DFT results

cesium hydrogen sulfide (CsSH) [I4/m, no. 87], (211) slab, outermost layer H, subsurface Cs₂S₂, H and H, from the bulk band edges by HSE06 -> ionization potential (IP) 5.02 eV
SmEr₃S₆(001) slab [P2₁/m, no. 11], outermost layer S, subsurface Er, from the bulk band edges by HSE06 (remark: 4f levels left out) -> ionization potential (IP) 5.53 eV
tin(IV) oxide (SnO₂) [Pbcn, no. 60], (001) slab, outermost layer O, subsurface Sn, O, O, Sn, O, O and Sn, from the bulk band edges by HSE06 -> ionization potential (IP) 9.05 eV; vs experiment: SnO2 (P42/mnm): ionisation energy 7.9 eV
low-pressure magnesium boronitride(112̄0) slab, outermost layer Mg₃BN₃, subsurface Mg₃BN₃, from the bulk band edges by r2SCAN -> ionization potential (IP) 4.33 eV
RbMg(CO₃)F(0001) slab [P6̄2m, no. 189], outermost layer RbF, subsurface MgCO₃, from the bulk band edges by HSE06 -> ionization potential (IP) 5.69 eV
Cs₂TaCl₆(111) slab [Fm3̄m, no. 225], outermost layer Cs, subsurface 3 Cl, from the bulk band edges by r2SCAN+rVV10 -> ionization potential (IP) 3.91 eV
β-nickelous oxalate(011) slab, outermost layer O, subsurface O and C, from the bulk band edges by r2SCAN+U -> ionization potential (IP) 8.24 eV
Ba₃Al₂Se₆(111̄) slab [C2/c, no. 15], outermost layer Se, subsurface Ba, from the bulk band edges by r2SCAN+rVV10 -> ionization potential (IP) 5.09 eV
BiMnS₂Cl(001) slab [Pnma, no. 62], outermost layer Bi, subsurface SCl, from the bulk band edges by r2SCAN -> ionization potential (IP) 4.66 eV
NiPtF₆(011̄2) slab [R3̄, no. 148], outermost layer a half layer of F, subsurface 2 F and NiPt, from the bulk band edges by r2SCAN+U -> ionization potential (IP) 8.99 eV
AgPtTeO₆(112) slab [C2/c, no. 15], outermost layer 2 O, subsurface 2 O and PtTe, from the bulk band edges by HSE06 -> ionization potential (IP) 7.42 eV
stranskiite (CuZn₂(AsO₄)₂), (011) slab, outermost layer Zn, subsurface O, from the bulk band edges by HSE06 -> ionization potential (IP) 8.11 eV